DFT results

(31-40) 180° domain wall in wurtzite CdS, IDB* structure, kink-kink separation 3.5 cells, kink-mediated wall motion using the existing kinks
functional: r2SCAN+rVV10
average length of the bonds formed by Cd within a ferroelectric domain: 2.534 Å
mean Cd bond length at the domain wall: 2.534 Å
d_mean(Cd) at the domain-wall-motion transition state: 2.531 Å